Simulation summary

Compound  Functional  Remark  Result
Pd(111)/ThO2(110)  r2SCAN+rVV10  this method failed a lab check: a work of adhesion's change between two substrates  ideal work of separation (W_sep) 1.35 J m⁻²; min(W_sep, 2γ_metal) 1.35 J m⁻²; contact angle 106 degrees
Cmce LaOS(201) on Cmcm SnSe(010)  r2SCAN+rVV10  -  separation work 0.57 J m⁻²; minimum interfacial distance 2.14 angstrom; interface dipole potential -0.76 eV
I4/mmm Sr4P2O(001) on Pmn21 Ag3PS4(100)  r2SCAN+rVV10  -  separation work 0.97 J m⁻²; minimum interfacial distance 2.36 angstrom; interface dipole potential -0.61 eV
Pt(001)/TiO2-terminated SrTiO3(001)  r2SCAN+rVV10  this method failed a lab check: a work of adhesion's change between two substrates  ideal work of separation (W_sep) 1.53 J m⁻²; min(W_sep, 2γ_metal) 1.53 J m⁻²; contact angle 113 degrees
Sc(0001)/LaScO3(100)  r2SCAN+rVV10  this method failed a lab check: a work of adhesion's change between two substrates  ideal work of separation (W_sep) 2.07 J m⁻²; min(W_sep, 2γ_metal) 2.07 J m⁻²; contact angle 68 degrees
WS2(0001) [P6_3/mmc] deposited on ZnO(0001)A [P6_3mc]  r2SCAN+rVV10  -  separation work 0.58 J m⁻²; minimum interfacial distance 2.62 angstrom; interface dipole potential -0.55 eV
CdSnP2(110) [I-42d] deposited on AgInS2(110) [I-42d]  r2SCAN+rVV10  -  separation work 1.40 J m⁻²; minimum distance across the interface 2.44 angstrom; interface dipole energy -0.29 eV
2L-ZrTeSe  r2SCAN+rVV10  this method failed a lab check: work of separation  interfacial work of separation 0.298 J m⁻²